DFT results

Within transition-state theory on r²SCAN+rVV10, the etch step *AlCl2 + *Cl → AlCl3(g) (the Al is an adatom, and takes Cl from the terrace) on RuAl(110) with 1.0 Cl per nm² on its terrace (1.00 nm² surface cell) (remark: not checked against measurements; r2SCAN+rVV10's magnetism here may be an artefact; the products lie above the transition state) is found to have a lg(k/s⁻¹) for passage over the barrier at 25 °C of 9.1, a lg(k/s⁻¹) for passage over the barrier at 250 °C of 10.7 and a lg(k/s⁻¹) for passage over the barrier at 600 °C of 11.5.

SiI$_3$CH$_3$ adspecies on the Si termination of C54 TiSi$_2$(111) was studied in rev-vdW-DF2, where its minimum adsorbate–surface I–Ti distance equals 3.17 Å, its d(C–H) in the adsorbate equals 1.10 Å, its d(C–Si) in the adsorbate equals 1.87 Å and its longest intra-adsorbate Si-I bond length equals 2.53 Å.

The etch step PF3(g) → F (on 1 Ga) + PF2 (on 1 Ga and 1 N) (PF3 breaking its P-F bond) on unpassivated GaN(10$\bar{1}$0) surface (0.99 nm² surface cell) was studied in HSE06-D3(BJ)//r²SCAN+rVV10 (remark: the saddle covers only a later part of the step), where its theoretical thin-slab band gap including surface states at the transition state equals 2.55 eV.

A Zn atom (bonded to 4 O at 1.91 to 2.04 Å) in amorphous Ga-Zn oxide (Ga:Zn = 2:1) (defect-free, quenched sample 2) was studied in r2SCAN meta-GGA (remark: such values missed their lab check; a learned potential made the glass), where its ⁶⁷Zn quadrupolar coupling constant C_Q equals 24.7 MHz and its quadrupolar asymmetry parameter η$_Q$ equals 0.20.

SiH2(NEt2)2 adsorbed on fluorinated α-Al2O3(0001), with 15.3 bridging F per nm² (molecularly adsorbed at 0.73 per nm²) was studied in r²SCAN+rVV10, where its net Bader charge of the adsorbate equals 0.04 e and its E$_{vac}$(after adsorption) − E$_{vac}$(before adsorption) equals -0.10 eV.

HfO$_2$:Ca (Pca2₁, 6.25% cation-site substitution, 3.12% of O sites vacant for charge balance) (σ = 0, single SQS configuration, Hf$_{30}$Ca$_2$O$_{62}$) was studied in HSE06 hybrid DFT (remark: not checked against measurements), where its K$_{VRH}$ equals 205 GPa and its Hill average of the shear modulus, μ$_H$ equals 103 GPa.

A Zn atom (bonded to 3 O; 3.60 Å from the defect) at an O vacancy (charge 0; the missing O was bonded to 3 In; nearest metals In at 1.8 Å, In at 1.9 Å, In at 2.3 Å, Ga at 3.2 Å and Zn at 3.6 Å) in underdense amorphous InGaZnO$_4$ of density 4.75 g/cm³ was studied in LAK on r²SCAN geometries (remark: such values missed their lab check; a learned potential made the glass), where its ⁶⁷Zn quadrupolar coupling constant C_Q equals 52.1 MHz.

Within transition-state theory on r²SCAN+rVV10, the etch step NF3(g) → F (on 2 Cu) + NF2 (on 2 Cu) (NF3 breaking its N-F bond) on bare copper (110) facet (1.08 nm² surface cell) (remark: not checked against measurements) is found to have a log10 of the rate in s⁻¹ at which a free site reacts over the barrier with the gas at 1 Torr, 600 °C of 4.1.